DFT results

Formula  Symmetry  Method  Resistivity times mean free path along worst axis [×10⁻¹⁶ Ω m²]
Ca2MgZnN (calcium magnesium zinc nitride)  P4/mmm  r2SCAN  31.9